Computed values

compound; case; theory; remark; result
amorphous phase of In-Ga-Zn-O with 4:1:1 cation stoichiometry; O atom (bonded to 3 In and 1 Zn at 2.07 to 2.25 Å), defect-free, melt-quenched sample 2; r2SCAN with semicore states; "such values missed their lab check; a learned potential made the glass; the sign means little, as η is near 1"; C_Q (e²qQ/h) of ¹⁷O 2.49 MHz
amorphous-phase Ga2O3; "Ga atom (bonded to 5 O; to 4 O without the defect; 2.76 Å from the defect) at interstitial H (charge -1; as a hydroxyl; nearest metals Ga at 2.6 Å, Ga at 2.6 Å, Ga at 2.8 Å, Ga at 2.8 Å and Ga at 2.9 Å)"; HSE06 on r2SCAN geometries; "such values missed their lab check; a learned potential made the glass; metals trap two of the electrons, and in HSE06 such forms are almost never as stable as charge +1; the sign means little, as η is near 1"; C_Q (e²qQ/h) of ⁷¹Ga 19.1 MHz
isolated neutral Al–W diatomic system; lowest state found, referenced to the free atoms; scalar-relativistic CCSD(T); "not checked against measurements; lacks spin-orbit coupling, which matters here"; "potential energy of interaction with the atoms 0.9 Å apart 179.6 eV; potential energy of interaction with the atoms 1 Å apart 116.1 eV; potential energy of interaction with the atoms 1.1 Å apart 74.96 eV; potential energy of interaction with the atoms 1.2 Å apart 48.30 eV; potential energy of interaction with the atoms 1.3 Å apart 31.43 eV; potential energy of interaction with the atoms 1.4 Å apart 20.66 eV"
gas-phase dissociation C6H5Cl⁻ (much stretched) → C6H4Cl⁻ (SMILES Clc1[c]cccc1) + H; parent molecule: chlorobenzene; ωB97M-V//ωB97X-D3(BJ); "not checked against measurements; the ion is at best metastable"; dissociation energy D_0 2.77 eV